H_i in a-In-Zn-O (In:Zn = 2:1), N = 168 atoms, sample 4 by DD-PBE0 + transition-state theory with r2SCAN prefactors (remark: a learned potential made the glass; the activation energy is too high, to judge by measurements) → activation energy for defect diffusion (charge +1, 100–400 °C) 1.14 eV, log10 of the pre-exponential factor of the diffusion coefficient in cm²/s, q = +1, from 100 to 400 °C -2.2